With mBEEF, we obtain for Pd3Ag8 in C2/m (remark: doubtful: it includes the strain energy of another functional's geometry) a formation energy of -0.06 eV/atom.
With r²SCAN, we obtain for the (10-10) surface plane of Y2SnC in P6_3/mmc, hexagonal (thickness t = 12.4 Å) a calculated Eg of 0.00 eV.
With HSE, we obtain for Mn4CuS8 in F-43m, cubic (remark: not the ground state; doubtful: it includes the strain energy of another functional's geometry) a formation energy of -0.59 eV/atom.
With HSEsol, we obtain for the (001) surface plane of Ca4Sn2N in I4_1/amd, tetragonal (thickness t = 14.3 Å) (remark: doubtful: it includes the strain energy of another functional's geometry) a surface energy σ of 0.64 J/m2.